DFT (r2SCAN) gives monoclinic Cd₄Hg₂SeSTe₄ (space group #5) a mean distance from S to its 4 nearest neighbours of 2.610 Å and a mean distance from Se to its 4 nearest neighbours of 2.712 Å.
DFT-PBE gives monoclinic HgZn₇Se₇S (space group #6) a mean distance from S to its 4 nearest neighbours of 2.406 Å and a mean distance from Se to its 4 nearest neighbours of 2.513 Å.
DFT-PBEsol predicts that orthorhombic AgAlSeS (space group #24) has a mean distance from S to its 4 nearest neighbours of 2.392 Å.
DFT-PBEsol gives monoclinic Zn₄TeS₂Se (space group #6) a mean distance from S to its 4 nearest neighbours of 2.371 Å and a mean distance from Te to its 4 nearest neighbours of 2.552 Å.
DFT-PBEsol gives orthorhombic La₄SO₃Te₂ (space group #21) a mean distance from S to its 4 nearest neighbours of 2.610 Å.
DFT-PBEsol gives triclinic Cd₈Zn₄Se₅S₃Te₄ (space group #1) a mean distance from S to its 4 nearest neighbours of 2.489 Å.
DFT (r2SCAN) predicts that orthorhombic Cu₃TaSe₂S₂ (space group #35) has a mean distance from S to its 4 nearest neighbours of 2.328 Å.
DFT (r2SCAN) predicts that orthorhombic MgZn₄S₃O₂ (space group #44) has a mean distance from S to its 4 nearest neighbours of 2.328 Å.
DFT-PBE gives monoclinic Sc₄O₃Se₂S (space group #5) a mean distance from S to its 4 nearest neighbours of 2.568 Å and a mean distance from Se to its 4 nearest neighbours of 2.669 Å.
DFT-PBEsol predicts that orthorhombic Y₄S₃O₃ (space group #30) has a mean distance from S to its 4 nearest neighbours of 2.712 Å.
DFT (r2SCAN) predicts that monoclinic Hf₅N₅S₂ (space group #12) has a mean distance from S to its 4 nearest neighbours of 2.597 Å.
DFT-PBE predicts that Hg2ZnTeS2 (space group Imm2) has a mean distance from S to its 4 nearest neighbours of 2.554 Å.
DFT-PBEsol gives Zn4TeSSe2 (space group Cm) a mean distance from S to its 4 nearest neighbours of 2.367 Å and a mean distance from Te to its 4 nearest neighbours of 2.576 Å.
DFT-PBEsol gives La2OS2 (space group P21/c) a mean distance from S to its 4 nearest neighbours of 2.927 Å.
DFT (r2SCAN) gives monoclinic Cd₆TeS₃Se₂ (space group #8) a mean distance from S to its 4 nearest neighbours of 2.567 Å and a mean distance from Te to its 4 nearest neighbours of 2.790 Å.
DFT-PBEsol gives monoclinic ScNi₆C₂S₂ (space group #6) a mean distance from S to its 4 nearest neighbours of 2.267 Å.
DFT-PBEsol gives monoclinic Zn₂SeS (space group #3) a mean distance from S to its 4 nearest neighbours of 2.367 Å.